Computed values

The (010) facet of Pd2Bi intermetallic [Cmc2_1, orthorhombic] (thickness t = 18.2 Å) was studied in MS-B86bl, where its theoretical band gap equals 0.00 eV. As measured, bulk Pd2Bi (B8_1, P63/mmc) has a band gap of 0 eV (a metal, no gap). Within HSE06, nickel substituting for iron (NiFe) in CaFeSbO5 [C2/c, monoclinic] (site fraction 1/4) is found to have a lattice constant a of 6.792 Å, a lattice constant b of 9.155 Å, a lattice constant c of 7.362 Å, a mean distance from the doped site to its 4 nearest neighbours of 1.834 Å and a change in volume per atom of -0.692 %. A two-dimensional crystal of ScTeI [Pmmn, orthorhombic] (layer number N = 1) was studied in r2SCAN+D3(BJ), where its theoretical band gap equals 1.12 eV. Within HSE06+D3(BJ), MgMoF6 (magnesium molybdenum fluoride) [C2/m, monoclinic] is found to have a theoretical widest gap near the Fermi level of 3.332 eV, a theoretical gap between filled and empty levels of 2.222 eV and a largest spin moment on one atom of 1.278 μB. A neutral Fe-on-Ta antisite in Ba2FeTaO6 [Fm-3m] (40-atom cell, from the pure elements) was studied in LDA (remark: not the ground state; doubtful: it includes the strain energy of another functional's geometry), where its formation energy equals 7.22 eV. Na substituting for As in Ag3AsO4 [P-43n] (1 in 4) was studied in r2SCAN, where its density of states within about 0.4 eV of the Fermi level equals 0.415 states/eV per atom. Within rev-vdW-DF2, a neutral rhodium vacancy defect (VRh) (4-fold site) in ScRh6As4 (scandium rhodium arsenide) [P-6m2, hexagonal] (calculated in a cell of 33 atoms) is found to have a density of states within about 0.4 eV of the Fermi level of 0.535 states/eV per atom. Within BLYP, the (100) surface of TiIr2Ga [I4/mmm] (4.1 Å film) is found to have a density of states within about 0.2 eV of the Fermi level of 0.502 states/eV per atom. Within PBEsol, Hf5Te4 [I4/m] is found to have a formation energy of -0.71 eV per atom. Li2SiSe3 [Cmc2_1, orthorhombic] was studied in TASK, where its hole mass (harmonic mean over directions) equals 1.144 m_e. Within SOGGA, rubidium substituting for barium (RbBa) in BaMgAg2In2 intermetallic [C2/m, monoclinic] (site fraction 1/4) (remark: doubtful: it includes the strain energy of another functional's geometry) is found to have a substitution energy of 1.32 eV. A neutral titanium vacancy defect (VTi) (13-fold site) in Ti6FeGe2 (titanium iron germanide) [P-62m, hexagonal] (27-atom simulation cell, with respect to the elemental phases) was studied in MACE-MPA-0 (machine-learned potential) (remark: doubtful: it relaxed to a cell whose proportions differ from the given one's by over 8%), where its formation energy equals 2.66 eV. Within PET-MAD-S 1.6+D3(BJ) (machine-learned potential), a two-dimensional crystal of ordered GaTe0.5Se0.5 [P6_3mc, hexagonal] (layer number N = 1) is found to have a cleavage energy of 0.30 J/m². Within SOGGA, the (110) surface of RuIr2NiAl4 [P4mm] (8.4 Å film) is found to have a work function of 4.93 eV. Within r2SCAN, arsenic substituting for phosphorus (AsP) (5-fold site) in La2Ir2Pt2P3 (lanthanum iridium platinum phosphide) [I-4m2, tetragonal] (site fraction 1/12) is found to have a density of states within about 0.4 eV of the Fermi level of 0.357 states/eV per atom. Pb substituting for Sn in La3Sn4Bi [I4/mcm] (1 in 16) was studied in HSE06, where its substitution energy equals 0.20 eV.